Compound, Space group, System, Method, Remark, Maximum host-atom displacement [Å]
CrPd3, Fmmm, "neutral O interstitial defect (O_i), 32-atom supercell", r²SCAN, -, 0.258
Zr5RhZn4, P4/mmm, "neutral B interstitial defect (B_i), 40-atom supercell", r²SCAN, -, 0.507
ordered TaSe1.5Te0.5, P-6m2, "neutral O interstitial defect (O_i), 36-atom supercell", r2SCAN+D3(BJ), "doubtful: the cells may differ in a second way, such as a distortion that only some of them made, so their differences needn't come from the stated change", 1.556
K2SnTeO6, R3, "neutral Te self-interstitial (Te_i), 30-atom supercell", HSE, -, 0.822
Cd2Sn3ZnO6, Cm, "neutral Cu interstitial defect (Cu_i), 24-atom supercell", r2SCAN+D3(BJ), -, 0.618
HfTi6Sn4, R-3m, "neutral Ti-on-Hf antisite, 44-atom cell", r²SCAN, -, 0.081
La8SiBi5, I-4, "neutral He interstitial defect (He_i), 28-atom supercell", r²SCAN, -, 0.090
Pd6B, C2/c, "neutral H interstitial, 42-atom cell", r²SCAN, -, 0.046
MgLaPt, P31m, "neutral C interstitial defect (C_i), 27-atom supercell", r²SCAN, -, 0.189
PdAu14In, Amm2, "neutral H interstitial defect (H_i), 32-atom supercell", r²SCAN, -, 0.150
nickel digermanide, Fm-3m, "neutral C interstitial defect (C_i), 24-atom supercell", r²SCAN, -, 0.578
La2BiO5, P1, "neutral O self-interstitial (O_i), 32-atom supercell", HSE, -, 1.942
Al3PAs2, I-4m2, "neutral P self-interstitial (P_i), 30-atom supercell", r²SCAN, -, 1.226
La2PtZn3Ga4, P-4m2, "neutral Ga self-interstitial (Ga_i), 30-atom supercell", r²SCAN, -, 1.199
Hf3S4Te2, P-3m1, "neutral H interstitial defect (H_i), 36-atom supercell", r2SCAN+D3(BJ), -, 0.154
MgSc2Br6, C2/m, "neutral Sc self-interstitial (Sc_i), 27-atom supercell", r2SCAN+D3(BJ), -, 0.219
Ta2VO6, P-31m, "neutral H interstitial defect (H_i), 27-atom supercell", r²SCAN, -, 0.164
BaOsCoO6, P312, "neutral Os interstitial, 27-atom cell", r²SCAN, -, 0.354
ordered In0.125Ga0.625Al0.25N, P3m1, "neutral Al self-interstitial (Al_i), 48-atom supercell", r²SCAN, -, 0.844
Sc8C3N, R-3m, "neutral H interstitial, 48-atom cell", r²SCAN, -, 0.021
Ba8RhPtAg2, P2/m, "neutral Rh self-interstitial (Rh_i), 24-atom supercell", r²SCAN, -, 0.307
VB2F8, C2/m, "neutral Cu interstitial defect (Cu_i), 33-atom supercell", r2SCAN+D3(BJ), -, 1.176
La6Ga2NO, Fm-3m, "neutral La interstitial, 30-atom cell", r²SCAN, -, 1.171
La2SnGe2, P4/mbm, "neutral Sn on the Ge site (Sn_Ge), 30-atom supercell", r²SCAN, -, 0.092
TiPt6In, P4/mmm, "neutral N interstitial defect (N_i), 32-atom supercell", r²SCAN, -, 0.187
MgAl2GeN4, Pm, "neutral Ge self-interstitial (Ge_i), 32-atom supercell", r²SCAN, -, 1.232
MgZn5S4Se2, Cm, "neutral Cu interstitial defect (Cu_i), 24-atom supercell", r²SCAN, -, 0.155
V12CuGe3, Pmmm, "neutral Cu on the vanadium site (Cu_V) (site 3 of 5), 32-atom supercell", r²SCAN, -, 0.121
Ba2Lu2O5, Ima2, "neutral O vacancy (site 3 of 3), 36-atom cell", r²SCAN, -, 0.169
Mn2FePdNi8, Amm2, "neutral H interstitial defect (H_i), 24-atom supercell", r²SCAN, -, 0.094
hexagonal Nb5Ge3, -, "neutral Ge self-interstitial (Ge_i), 32-atom supercell", r²SCAN, -, 0.167
Mg2Ni3Si, R-3m, "neutral N interstitial, 24-atom cell", r²SCAN, -, 0.373